Calculated properties

## ordered PbSnMg<sub>0.5</sub>Cd<sub>0.5</sub>S<sub>3</sub> (C2)
r2SCAN results
average nearest-neighbor distance at the 6-coordinate S site: 2.876 angstrom

## Pb2S3 (C2/c)
PBEsol results
average nearest-neighbor distance at the 6-coordinate S site: 2.994 angstrom

## La<sub>2</sub>YIn<sub>3</sub>S<sub>6</sub> (C2/m)
r2SCAN results
average nearest-neighbor distance at the 6-coordinate S site: 3.051 angstrom